{"compound": "CuZnCd2Ge2O8", "space_group": "Pm, monoclinic", "method": "GGA-PBEsol", "magnetic moment per atom [μ_B/atom]": 0.07}
{"compound": "Au3PtZrLu", "space_group": "Cm, monoclinic", "method": "GGA-PBE", "average distance d_avg from Au to the 10 nearest atoms [Å]": 2.967, "average distance d_avg from Pt to the 10 nearest atoms [Å]": 2.926}
{"compound": "Cu7Ni5Al4", "space_group": "P-43m", "method": "r²SCAN", "formation energy [eV atom⁻¹]": -0.29}
{"compound": "ZrNbS3Te", "space_group": "P3m1", "method": "PBE+D3(BJ)", "cell parameter a [Å]": 3.427, "length of lattice vector c [Å]": 12.48}
{"compound": "cubic GaSb", "method": "LDA", "average volume per atom [Å³ per atom]": 27.8}
{"compound": "ordered GaAs0.75Sb0.25", "space_group": "R3m, rhombohedral", "system": "Sn_Ga center (site 2 of 4), 25% Sn", "method": "PBE+D3(BJ)", "remark": "doubtful", "net spin magnetization integrated over the cell [μB]": 0.177, "highest spin magnetic moment among all atomic sites [μB]": 0.028}
{"compound": "GaIn3TeSe3", "space_group": "P3m1, trigonal", "system": "Ge_Ga center (site 2 of 2), 25% Ge", "method": "PBE+D3(BJ)", "cell parameter a [Å]": 4.067, "length of lattice vector c [Å]": 33.32, "average distance from the dopant site to its 4 nearest neighbors [Å]": 2.574, "relative change in volume per atom [%]": 0.742}
{"compound": "Al2InAs3", "space_group": "P3m1, trigonal", "system": "(11-20) slab, 4.1 Å film", "method": "GGA-PBE", "valence band maximum below the vacuum level [eV]": 5.44}
{"compound": "ordered Sn0.5Ge0.5", "space_group": "R-3m, rhombohedral", "system": "(0001) slab, 7.2 Å film, hydrogen-capped", "method": "GGA-PBE", "electron affinity [eV]": 4.64}
{"compound": "Ni2SeTe", "space_group": "P4mm", "method": "PBE+D3(BJ)", "lowest q = 0 optical phonon frequency ν_opt (minus sign if imaginary) [cm^-1]": 111.1}
{"compound": "Hf2TiSiO8", "space_group": "I-4m2", "method": "LDA", "mass per unit volume [g/cm^3]": 6.993, "avg. NN distance r_NN [Å]": 1.769, "cell parameter a [Å]": 6.605, "length of lattice vector c [Å]": 6.107, "average distance d_avg from Si to the 4 nearest atoms [Å]": 1.634, "average distance d_avg from Ti to the 4 nearest atoms [Å]": 1.775}
{"compound": "NiCoSi2", "space_group": "P21, monoclinic", "system": "(001) slab, 8.8 Å film", "method": "PET-OMat-S (machine-learned potential)", "specific surface energy [J/m2]": 1.17}
{"compound": "Ba6SiGeO10", "space_group": "I-42m", "method": "HSE06@PBE", "calculated energy gap [eV]": 4.76}
{"compound": "Mg3SSeTe", "space_group": "P3m1", "system": "(11-20) surface, 10.6 Å film", "method": "HSE06@PBE", "valence band maximum below the vacuum level [eV]": 6.03}
{"compound": "3R-WS2", "space_group": "R3m", "method": "vdW-DF", "electron effective mass [m₀]": 0.50}
{"compound": "ε-InAu3", "system": "(100) slab, 7.1 Å film", "method": "GGA-PBEsol", "N(E) within ~0.2 eV of E_F [states/eV per atom]": 0.438}
{"compound": "HfZrTiGeO8", "space_group": "I-4", "method": "r²SCAN", "electron effective mass [m₀]": 2.65}
{"compound": "CuPt-ordered InGaAs2", "space_group": "R3m", "system": "(11-20) surface, 6.2 Å film", "method": "GGA-PBEsol", "avg. NN distance r_NN [Å]": 2.501, "slab thickness between the outermost nuclei [Å]": 4.813, "shortest interatomic distance d_min [Å]": 2.443}
{"compound": "Cr2SbTe", "space_group": "P-6m2", "system": "(11-20) surface, 8.0 Å film", "method": "LDA", "remark": "doubtful: it includes the strain energy of another functional's geometry", "specific surface energy [J/m2]": 1.10}
{"compound": "Ga4In2SeS5", "system": "V_S^0 center (site 1 of 5) in a sheet, 36-atom cell", "method": "PBE+D3", "calculated width of the largest electronic gap close to E_F [eV]": 0.779, "calculated occupied-unoccupied gap [eV]": 0.779}
{"compound": "NiCo4Fe5", "space_group": "P4/mmm, tetragonal", "system": "(110) slab, 7.9 Å film", "method": "GGA-PBEsol", "N(E) within ~0.2 eV of E_F [states/eV per atom]": 0.721, "spin polarisation of the electronic states near the Fermi level [%]": -53.47, "highest spin magnetic moment among all atomic sites [μB]": 2.887}
{"compound": "roquesite (InCuS2)", "method": "GGA-PBE", "cell parameter a [Å]": 5.578, "length of lattice vector c [Å]": 11.24, "mass per unit volume [g/cm^3]": 4.606, "avg. NN distance r_NN [Å]": 2.378, "shortest interatomic distance d_min [Å]": 2.331, "experiment": "a = 5.528, c = 11.08 Å (chalcopyrite, 298 K), density 4.75 g/cm³ (chalcopyrite)"}
{"compound": "ordered Cd0.5Zn0.5S", "space_group": "P3m1, trigonal", "system": "Sb_Cd center, 25% Sb", "method": "optB88-vdW", "remark": "doubtful", "net spin magnetization integrated over the cell [μB]": 0.312, "highest spin magnetic moment among all atomic sites [μB]": 0.172}
{"compound": "A15 Ta3Sb", "method": "r²SCAN", "N(E) within ~0.4 eV of E_F [states/eV per atom]": 0.405}
{"compound": "Ta2NbTe6", "space_group": "Cm", "method": "PET-OMAD-S (machine-learned potential)", "formation energy [eV atom⁻¹]": -0.40}
{"compound": "M-type TaLuO4", "system": "(010) slab, 10.9 Å film", "method": "MACE-MPA-0 (machine-learned potential)", "specific surface energy [J/m2]": 1.26}
{"compound": "MoNbS2Se2", "space_group": "P3m1, trigonal", "system": "V_Se^0 center (site 1 of 4), 36-atom cell", "method": "GFN1-xTB (tight binding)", "N(E) within ~0.4 eV of E_F [states/eV per atom]": 0.560}
{"compound": "Na4SnS4", "space_group": "P-421c", "system": "(001) surface, 13.9 Å film", "method": "LDA", "electron affinity [eV]": 4.14}
{"compound": "GaInO3", "space_group": "R3c, rhombohedral", "system": "O_i^0 center, 40-atom cell, from the pure elements", "method": "r²SCAN", "E_f [eV]": 2.24}
{"compound": "Tl2SnCl6", "space_group": "Fm-3m", "system": "(111) surface, 17.8 Å film", "method": "RPBE", "calculated minimum direct band gap [eV]": 2.675}
{"compound": "Sc4In3AlN8", "space_group": "Cm", "method": "GGA-PBE", "remark": "doubtful: it includes the strain energy of another functional's geometry", "formation energy [eV atom⁻¹]": -0.93}
{"compound": "Cu2NiO4", "space_group": "Imma", "method": "CHGNet 0.3.0 (machine-learned potential)", "remark": "doubtful: it relaxed to a cell whose proportions differ from the given one's by over 8%", "average volume per atom [Å³ per atom]": 10.1}